Computed values

clean RuAl(110), Ru atom (bonded to 6 C, and to 2 Al and 2 Ru of the surface) of intact adsorbed (2,4-dimethylpentadienyl)(ethylcyclopentadienyl)ruthenium, coverage 1.00 per nm² by PBEsol ΔSCF on r2SCAN+rVV10 geometries (remark: its lab check passed, but had no case like this; partly dissociated, with a bond stretched by over 18%; its calibration, in a metal, may not carry over; less sure for a transition metal in a compound) => Ru 3d5/2 BE (vs. E_F, one-point calibration to experiment) 279.53 eV